We ran r²SCAN on Sn3Si4C3 (R3m) ((0001) in-plane biaxial strain of +2%) (remark: doubtful) and found that its density of states within about 0.2 eV of the Fermi level is 0.109 states/eV per atom and its energy relative to the unstrained cell is 7.780 meV/atom.

We ran PET-OMat-S (machine-learned potential) on SrAu2P (I-4m2) and found that its energy of formation is -0.7 eV per atom.

When Sc5Co4Ni (P4/mmm) (uniaxial strain ∥ [100]: +2.4%, transverse dimensions constant) is calculated with rMS-RPBEl, the net moment is 0.1 μB per atom.

We ran AM05 on MoAu3 (Pmmn) (remark: doubtful: it includes the strain energy of another functional's geometry) and found that its energy of formation is 0.3 eV per atom.

We ran GGA-PBEsol on BaSr2Lu4O9 (R3) and found that its mean electron mass is 0.39 electron masses.

When NbVB2 (Pmc21) is calculated with HSE06, the density of states within about 0.2 eV of the Fermi level is 0.171 states/eV per atom.

When MgZn4Te4S (I-4) is calculated with PET-MAD-S 1.6 (machine-learned potential), the energy of formation is -0.7 eV per atom.

When Al2HF5 (C2) is calculated with r²SCAN, the volume is 10 Å³ per atom.